DFT (PBEsol) run on Sc2RuZn4 (space group P4/nmm), Cd substituting for Zn, 1 in 16 finished: mean density of states in a window of roughly ±0.4 eV centred on E_F = 0.292 states/eV per atom
r2SCAN meta-GGA run on Mg2InBi (space group P4/mmm), substitutional antimony on the bismuth site (Sb_{Bi}), 1 in 8 finished: mean density of states in a window of roughly ±0.4 eV centred on E_F = 0.350 states/eV per atom
r2SCAN meta-GGA run on Ba2ZrCrO6 (space group I4/mmm), neutral barium-site vacancy (V_{Ba}), 30-atom cell finished: mean density of states in a window of roughly ±0.4 eV centred on E_F = 0.201 states/eV per atom, electron spin polarization in an energy window around E_F = 92.98 %, total spin magnetic moment of the cell = 4 Bohr magnetons, highest spin magnetic moment among all atomic sites = 1.794 Bohr magnetons
HSE06 hybrid DFT run on Ba4Ni (space group Fdd2), neutral barium self-interstitial (Ba_{i}), 30-atom cell finished: mean density of states in a window of roughly ±0.4 eV centred on E_F = 0.846 states/eV per atom
DFT (PBEsol) run on TaTiCu3Ga (space group Amm2) (remark: doubtful: it relaxed to a cell whose proportions differ from the given one's by over 8%) finished: mean density of states in a window of roughly ±0.4 eV centred on E_F = 0.920 states/eV per atom, energy of mixing ΔE_mix (reference states: Ti2Cu3Ga and Ta2Cu3Ga, both in space group Cmmm) = 15.94 meV per atom
BEEF-vdW run on Mn3Fe3Ni (space group R3m) finished: mean density of states in a window of roughly ±0.4 eV centred on E_F = 1.277 states/eV per atom, electron spin polarization in an energy window around E_F = 16.13 %, highest spin magnetic moment among all atomic sites = 3.032 Bohr magnetons
AM05 run on tetragonal Pt3Al (space group P4/mbm) finished: mean density of states in a window of roughly ±0.4 eV centred on E_F = 0.549 states/eV per atom
DFT-LDA run on SrRh3Zn2 (space group P6/mmm) finished: mean density of states in a window of roughly ±0.4 eV centred on E_F = 1.084 states/eV per atom
r²SCAN+D3(BJ) run on HfZrTaSe6 (space group P3m1) finished: mean density of states in a window of roughly ±0.4 eV centred on E_F = 0.267 states/eV per atom
r²SCAN+rVV10 run on TiAu2 (space group I4/mmm), substitutional platinum on the titanium site (Pt_{Ti}), 1 in 9 finished: mean density of states in a window of roughly ±0.4 eV centred on E_F = 0.593 states/eV per atom, electron spin polarization in an energy window around E_F = 19.25 %, total spin magnetic moment of the cell = 3.298 Bohr magnetons, highest spin magnetic moment among all atomic sites = 0.612 Bohr magnetons
DFT (PBEsol) run on D019 MoIr3, substitutional iron on the iridium site (Fe_{Ir}), 1 in 18 finished: mean density of states in a window of roughly ±0.4 eV centred on E_F = 0.611 states/eV per atom, electron spin polarization in an energy window around E_F = 1.08 %, total spin magnetic moment of the cell = 0.183 Bohr magnetons, highest spin magnetic moment among all atomic sites = 0.289 Bohr magnetons
r²SCAN+rVV10 run on ScHf2Co4Si4 (space group C2/m), neutral hafnium-site vacancy (V_{Hf}), 33-atom cell finished: mean density of states in a window of roughly ±0.4 eV centred on E_F = 0.652 states/eV per atom
optB88-vdW run on CoNi7Si2Ge2 (space group Pm), substitutional aluminum on the nickel site (Al_{Ni}) (next to 1 Co, 1 Ge, 7 Ni and 4 Si), 1 in 14 finished: mean density of states in a window of roughly ±0.4 eV centred on E_F = 0.462 states/eV per atom
r²SCAN+SOC run on ZrCuSn (space group P31m), neutral Sn vacancy (6-fold site), 27-atom cell finished: mean density of states in a window of roughly ±0.4 eV centred on E_F = 0.491 states/eV per atom
OFR2 run on Ge4Bi3InTe10 (space group Pm), neutral germanium-site vacancy (V_{Ge}) (site 3 of 4), 36-atom cell (remark: doubtful: the average over energy may be far from the value at the Fermi level itself, and can even change the other way) finished: mean density of states in a window of roughly ±0.4 eV centred on E_F = 0.302 states/eV per atom
HSE06 hybrid DFT run on Mg2Rh5CoB2 (space group P4/mbm), substitutional lithium on the magnesium site (Li_{Mg}), 1 in 8 finished: mean density of states in a window of roughly ±0.4 eV centred on E_F = 0.235 states/eV per atom, electron spin polarization in an energy window around E_F = 5.39 %, total spin magnetic moment of the cell = 11.02 Bohr magnetons, highest spin magnetic moment among all atomic sites = 2.480 Bohr magnetons